Simulation summary

compound & case & theory & remark & result \\
\hline
transition-state structure for O diffusing into CoSi(100) (Co/Si termination) & 5.1 atoms of O per nm² adsorbed (4 per cell), weakest-bound atom between its most favourable site at most 2.15 Å below the surface and its most favourable site 2.15–4.3 Å below, the others remaining on the surface & rev-vdW-DF2 & magnetic, but relaxed without spin & height h of O above the top atoms of the bare surface -2.48 Å; nearest-neighbor O–Si distance 1.67 Å; nearest-neighbor O–Co distance 1.83 Å; minimum separation between this O and the remaining O adatoms 4.18 Å; Bader net atomic charge Q(O) -1.48 e \\
interstitial O in the subsurface of Al/Ru-terminated RuAl(110) & 1.3 × 10¹⁴ O atoms/cm², most stable position down to a depth of 2.15 Å & rev-vdW-DF2 & - & height h of O above the top atoms of the bare surface -0.87 Å; nearest-neighbor O–Al distance 1.84 Å; nearest-neighbor O–Ru distance 2.19 Å; Bader net atomic charge Q(O) -1.42 e \\
saddle point for O migration into the Si-terminated (110) surface of Mo$_3$Si & O coverage 10.3 nm⁻² (7 per cell), least strongly bound atom between its lowest-energy surface and subsurface (depth ≤ 2.15 Å) sites, others stay on the surface & rev-vdW-DF2 & - & height h of O above the top atoms of the bare surface -0.62 Å; nearest-neighbor O–Mo distance 1.93 Å; minimum separation between this O and the remaining O adatoms 2.57 Å; Bader net atomic charge Q(O) -1.12 e \\